First-principles data

r2SCAN gives Al2OsFe2Si3 [P-1] (temperature: 300) a lattice thermal conductivity in its best direction at 300 K by the Boltzmann equation in r2SCAN of 9.29 W/(m K), a mean lattice thermal conductivity with one isotope of each element at 300 K by the Boltzmann equation in r2SCAN of 8.71 W/(m K), a share of the heat-carrying phonons' scattering that is by four-phonon collisions at 300 K by the Boltzmann equation in r2SCAN of 3.0 %, a free path beyond which half of the heat is carried at 300 K by the Boltzmann equation in r2SCAN of 69.5 nm, a lattice thermal conductivity along a at 300 K by the Boltzmann equation in r2SCAN of 8.98 W/(m K) and a lattice thermal conductivity along b at 300 K by the Boltzmann equation in r2SCAN of 8.90 W/(m K).